Task: estimate the r²SCAN result for Ta3Mn3N (I41md, No. 109).
Answer: mean Ta Bader volume 15.3 Å3, mean Mn Bader volume 13.4 Å3 and mean N Bader volume 9.9 Å3

Task: estimate the r²SCAN result for Rh5Cu (Cm, No. 8).
Answer: heat of formation 0.1 eV per atom

Q: What does r²SCAN+U give for clinoatacamite Cu2(OH)3Cl?
A: The E above hull is 0.0 meV/atom and the D_calc is 3.76 g/cm^3.
When Cu2(OH)3Cl (atacamite, Pnma) is measured, the density is 3.76 g/cm³ (from specific gravity).

Task: estimate the r²SCAN result for La3Ni4P4 (Immm, No. 71).
Answer: plasma frequency 2.38 eV, square root of the mean-square Fermi velocity 3.00 ×10⁵ m/s, resistivity–mean free path product (ρλ) 27.5 ×10⁻¹⁶ Ω m², smallest intraband plasma frequency 1.22 eV, ħω_p (max) 2.81 eV and resistivity–mean free path product along the best axis 20.1 ×10⁻¹⁶ Ω m²

Task: estimate the r²SCAN result for Nb2RhPd (P4/mmm, No. 123).
Answer: nearest-neighbour spacing d(Nb–Nb) 2.82 Å and nearest-neighbour bond length d(Rh–Pd) 2.82 Å

Q: What does r²SCAN+rVV10 shifted to the HSE06 gap give for K3Y2ScSe6 (C2/m, No. 12)?
A: The refractive index at 589 nm normal to the ab plane is 2.33, the refractive index n along [010] at λ = 589 nm is 2.52 and the a-axis refractive index at 589 nm is 2.52.

Q: What does r²SCAN give for LuNiAl2 (Cmcm, No. 63)?
A: The interband imaginary permittivity ε″ at 3 eV is 12 and the interband imaginary permittivity ε″ at 5 eV is 8.5.

Q: What does r²SCAN give for CaPt2GaAl (I-4m2)?
A: The heat of formation is -1.0 eV per atom.

Q: What does r²SCAN give for GdNiGe2 (Cmcm, No. 63)?
A: The largest sphere-integrated spin magnetic moment is 7.09 μB.

Q: What does r²SCAN give for Cs3BO3 (Pbam, No. 55)?
A: The splitting of the top two valence bands is 0.00 eV.

Q: What does r²SCAN give for Mg3Hf2TaN6 (C2/m)?
A: The magnitude of e²qQ/h at the Ta site is 455 MHz and the highest nuclear quadrupole resonance frequency of tantalum is 91.8 MHz.

Q: What does r²SCAN give for Fe2NiPt3 (Cmmm, No. 65)?
A: The mean Fe Bader volume is 9.8 Å3, the mean Ni Bader volume is 10.4 Å3 and the mean Pt Bader volume is 17.4 Å3.

Q: What does r²SCAN give for L12 Pt3Cu (Pm-3m)?
A: The Pt 5d electron count per atom (filled states) is 9.0, the DOS-weighted average of E − E_F over occupied Pt 5d states is -3.45 eV, the Cu 3d electron count per atom (filled states) is 9.7 and the DOS-weighted average of E − E_F over occupied Cu 3d states is -2.34 eV.

Task: estimate the r²SCAN result for CeCoAl (C2/m, No. 12).
Answer: interband imaginary permittivity ε″ at 0.5 eV 36, interband imaginary permittivity ε″ at 0.75 eV 33, interband imaginary permittivity ε″ at 1 eV 33, interband imaginary permittivity ε″ at 1.25 eV 28, interband imaginary permittivity ε″ at 1.5 eV 24 and interband imaginary permittivity ε″ at 2 eV 21

Task: estimate the r²SCAN+U shifted to the HSE06 gap result for MnHPO3 (P21/c, No. 14).
Answer: refractive index n along [010] at λ = 589 nm 1.68, n(589 nm) at 14° from the a axis 1.68 and refractive index at 589 nm at 49° to the c axis 1.70

Q: What does r²SCAN give for Sc12RuAl3 (P4/mmm, No. 123)?
A: The electronic DOS at the Fermi energy is 0.77 per eV per atom.